## Sr3Ca3Au4 in Amm2
DFT-r2SCAN results
density of states at the Fermi level: 0.70 per eV per atom

## Ta12O29(PO4) in C2
DFT-r2SCAN results
density of states at the Fermi level: 0.18 per eV per atom

## Ti3Ni3PdAs4 in Pm
DFT-r2SCAN results
density of states at the Fermi level: 0.21 per eV per atom

## Nb2Cr3Si in R-3m
DFT-r2SCAN results
density of states at the Fermi level: 0.47 per eV per atom

## Zr3RhZn2 in P4/mmm
DFT-r2SCAN results
density of states at the Fermi level: 0.46 per eV per atom

## MnAuTe2 in P2_1/m
r2SCAN+rVV10 results
density of states at the Fermi level: 0.31 per eV per atom

## Ti6Sn2P in P-62m
DFT-r2SCAN results
density of states at the Fermi level: 0.66 per eV per atom

## YPtAl3 in I4mm
DFT-r2SCAN results
density of states at the Fermi level: 0.40 per eV per atom

## FePd4Cu3 in P4/mmm
DFT-r2SCAN results
density of states at the Fermi level: 0.27 per eV per atom

## Ag2AuF6 in P2_1/c
DFT-r2SCAN results
density of states at the Fermi level: 0.15 per eV per atom

## Rh5Sn3 in Pbam
DFT-r2SCAN results
density of states at the Fermi level: 0.69 per eV per atom

## C15 MgZn2 in Fd-3m
DFT-r2SCAN results
density of states at the Fermi level: 0.18 per eV per atom

## Ru5GaAl6 in Immm
DFT-r2SCAN results
density of states at the Fermi level: 0.15 per eV per atom

## CrRhPt2 in I-4m2
DFT-r2SCAN results
density of states at the Fermi level: 1.06 per eV per atom

## GaSn5Te6 in C2/m
r2SCAN+rVV10 results
density of states at the Fermi level: 0.32 per eV per atom

## Sc3IrAg in Cmcm
DFT-r2SCAN results
density of states at the Fermi level: 0.58 per eV per atom

## Ca2RuPt3Si4 in P-4m2
DFT-r2SCAN results
density of states at the Fermi level: 0.39 per eV per atom

## Zr5CdPb3 in P63/mcm
DFT-r2SCAN results
density of states at the Fermi level: 0.67 per eV per atom

## Ir4PtAl5 in P4/mmm
DFT-r2SCAN results
density of states at the Fermi level: 0.17 per eV per atom

## Mg2Rh2Zn3 in C2/m
DFT-r2SCAN results
density of states at the Fermi level: 0.26 per eV per atom

## Ag5In4 in P-1
DFT-r2SCAN results
density of states at the Fermi level: 0.32 per eV per atom

## MnPt2Cu5 in Pbam
DFT-r2SCAN results
density of states at the Fermi level: 0.27 per eV per atom

## Mg2CuSi2 in C2/m
DFT-r2SCAN results
density of states at the Fermi level: 0.23 per eV per atom

## Hf2AsPS2 in Imm2
DFT-r2SCAN results
density of states at the Fermi level: 0.15 per eV per atom